## body-centered cubic Mo, (1 1 0) surface plane, 15.4-Å-thick slab
DFT (PBEsol) results
density of states within about 0.2 eV of the Fermi energy: 0.766 states/eV per atom

## C40 NbSi$_{2}$, (0001) surface plane, 8.8-Å-thick slab
DFT (PBE) results
density of states within about 0.2 eV of the Fermi energy: 0.759 states/eV per atom

## yttrium boride (YB$_{2}$), (11-20)-oriented film, film thickness ~10 Å
WC results
density of states within about 0.2 eV of the Fermi energy: 0.479 states/eV per atom

## AsBInP (P3m1), (11-20) surface plane, 5.6-Å-thick slab
DFT (PBEsol) results
remark: doubtful
density of states within about 0.2 eV of the Fermi energy: 0.159 states/eV per atom

## PdTaNbS6 (Cm), sheet, 2 layers
r²SCAN+D3(BJ) results
density of states within about 0.2 eV of the Fermi energy: 0.121 states/eV per atom

## ordered MoGe$_{0.5}$Si$_{1.5}$ (Amm2), (0 1 0) surface plane, 4.6-Å-thick slab
PW91 results
density of states within about 0.2 eV of the Fermi energy: 0.644 states/eV per atom

## bcc Fe, (1 1 1) surface plane, 7.2-Å-thick slab
AM05 results
density of states within about 0.2 eV of the Fermi energy: 1.241 states/eV per atom
spin polarisation near the Fermi level: 4.28 %
maximum atom-resolved spin moment: 2.931 Bohr magnetons

## GePtSiTi (Pmc2$_{1}$), (0 1 0) surface plane, 6.5-Å-thick slab
DFT (PBE) results
density of states within about 0.2 eV of the Fermi energy: 0.623 states/eV per atom

## yttrium nickel silicide (YNi$_{2}$Si$_{2}$) (I4/mmm), (1 0 0) surface plane, 7.9-Å-thick slab
LDA (VWN) results
density of states within about 0.2 eV of the Fermi energy: 0.679 states/eV per atom

## RuO2 (P42/mnm)
r2SCAN meta-GGA results
density of states within about 0.2 eV of the Fermi energy: 0.509 states/eV per atom

## CoFe intermetallic (R-3m), (11-20) surface plane, 8.7-Å-thick slab
DFT (PBE) results
density of states within about 0.2 eV of the Fermi energy: 1.208 states/eV per atom
spin polarisation near the Fermi level: -48.12 %
maximum atom-resolved spin moment: 2.824 Bohr magnetons

## titanium iridium oxide (TiIrO$_{4}$) (I-4m2), (1 0 0) surface plane, 5.8-Å-thick slab
DFT (PBE) results
density of states within about 0.2 eV of the Fermi energy: 0.501 states/eV per atom